Crystal	Space group	System	Method	Average electron effective mass [m₀]
trigonal YScInN3	P3m1	-	r2SCAN+rVV10	0.49
cubic PbSrHfZrO6	F-43m	-	LDA	0.36
Al8P3As5	Pm	-1.2% uniaxial strain along [001]	LDA	0.31
monoclinic Ga4AlAs5	Cm	+1% [010] uniaxial strain	PW91	0.03
rhombohedral MnSnCl6	R3	-	rev-vdW-DF2	1.11
cubic K2SnBr6	-	-	GLLB-SC	0.38
orthorhombic CaAl2HfO6	Imm2	-	PBE	1.17
InGaO3	R-3	-	PBE+D3(BJ)	0.18